Calculated properties

When Mg2AlIn3Te8 (C2) is calculated with PET-OMAD-S (machine-learned potential), the formation energy from the elements is -0.44 eV/atom.